Calculated properties

compound  symmetry  system  theory  average lateral strain [%]
Mn₂Fe₃PdNi₄  P4mm, no. 99  +1% strain applied along the [110] axis  PBE  -0.342
Sc₃YIn₂Ga₃N₉  P31m, no. 157  -3% strain applied along the [11̄00] axis  PBEsol  1.030
rhombohedral BiFeO3  R3c  -1% uniaxial strain along [1-100]  PBEsol  0.418
Fe₄CoNi₃  I4/mmm, no. 139  +3% strain applied along the [001] axis  PBEsol  -1.204
HfWCN  P3m1, no. 156  +1.5% strain applied along the [0001] axis  PBEsol  -0.236
AgMn₄O₈  R3̄m, no. 166  +0.8% strain applied along the [112̄0] axis  PBEsol  -0.234
AlBiFe2O6  R3  +1.5% uniaxial strain along [0001]  PBEsol  -0.390
AgLiCl₂  R3̄m, no. 166  +0.5% strain applied along the [0001] axis  PBEsol  -0.224
chalcopyrite CuGaSe2  I-42d  +3% uniaxial strain along [110]  PBEsol  -0.901
Hf3V2N5  R-3m  +2% uniaxial strain along [0001]  PBE  -0.844
In₂GaAlSe₆  R3, no. 146  +0.75% strain applied along the [0001] axis  PBEsol  -0.186
CdHgSTe  P3m1, no. 156  +1% strain applied along the [0001] axis  PBE  -0.294
GaAlN2  P4/mmm  -1% uniaxial strain along [001]  PBE  0.324
EuSrSeTe  R3m, no. 160  -1.5% strain applied along the [0001] axis  PBE  0.454
WMoRu₆  P6̄m2, no. 187  -1% strain applied along the [0001] axis  PBE  0.264
TiAl  P4/nmm, no. 129  +1% strain applied along the [110] axis  PBEsol  -0.372
NaYPd₁₀  P6/mmm, no. 191  +0.8% strain applied along the [0001] axis  PBEsol  -0.243
WMoSSe₃  P3m1, no. 156  +2% strain applied along the [112̄0] axis  PBE+D3(BJ)  -0.365
Ag₃Cu₃N₂  P4̄m2, no. 115  -1.5% strain applied along the [110] axis  PBE  0.630
Co3Ge2  P-6m2  -0.75% uniaxial strain along [0001]  PBEsol  0.162
MgZnO2  P3m1  +1% uniaxial strain along [0001]  PBEsol  -0.315
Sc₂O₃  R3̄c, no. 167  +1% strain applied along the [0001] axis  PBEsol  -0.252
Sn₄Ge₉Si₃  P3m1, no. 156  -1.5% strain applied along the [0001] axis  PBEsol  0.287
NbMo₇N₈  P3m1, no. 156  -1% strain applied along the [0001] axis  PBE  0.324
alpha-Si3N4  P31c  -1% uniaxial strain along [0001]  PBEsol  0.232
α-quartz SiO₂  P3₂21, no. 154  -2.4% strain applied along the [0001] axis  PBE  0.293
Pb₃STe₂  I4/mmm, no. 139  +1.2% strain applied along the [001] axis  PBEsol  -0.084
AgIn₂  R3m, no. 160  -0.75% strain applied along the [112̄0] axis  PBE  0.355
Mo₂GaC MAX phase  P6₃/mmc, no. 194  -2.4% strain applied along the [11̄00] axis  PBEsol  0.671
V₂Se₈I  I422, no. 97  -0.75% strain applied along the [110] axis  PBE  0.196
rhodochrosite (MnCO₃)  -  +0.5% strain applied along the [112̄0] axis  PBEsol  -0.181
AlB2-type HfB₂  -  +3% strain applied along the [0001] axis  PBEsol  -0.534